[r²SCAN+rVV10] α-cristobalite SiO2(101) with 4.9 single silanols per nm², band of the O-H stretch of weakly hydrogen-bonded OH bonded to Si (the higher in wavenumber of 2 such; one mode per cell) at the reacting site before the step O-H* + Ir(MeCp)(chd) → O-Ir(chd)* + MeCpH (chd = 1,3-cyclohexadiene), 1.6 nm² cell: bond length averaged over the stretching bonds = 0.964 Å, longitudinal Cartesian force constant between the bonded atoms = 48.9 eV/Å², H-bond length d(H···O) = 2.55 Å
[rev-vdW-DF2] NH2/NH-terminated β-Si3N4(0001) (6.0 NH2 nm⁻², 6.0 NH nm⁻²), band of the Si-N stretch of NH2 bonded to Si (mixed with the motion of the slab's own bonds; one mode per cell) at the reacting site after the step N-HfCl2(NH2)* + NH3 → N-HfCl(NH2)2* + HCl (earlier: HfCl4 binds at N-H and loses Cl as HCl, then NH3 replaces the grafted group's Cl with NH2, releasing HCl), cell covering 1.5 square nanometres (remark: the product may have lower forms): bond length averaged over the stretching bonds = 1.746 Å
[rev-vdW-DF2] a-InGaZnO4 terminated by OH at an areal density of 6.9 nm⁻², band of the Ga-O stretch of OH bonded to Ga (one mode per cell) at the reacting site before the step O-H* + O-SiH2(NEt2)* → (O)2SiH2* + HNEt2 (earlier: SiH2(NEt2)2 binds at O-H and loses NEt2 as HNEt2), cell covering 1.2 square nanometres (remark: one small patch, and a learned potential made the glass): bond length averaged over the stretching bonds = 1.841 Å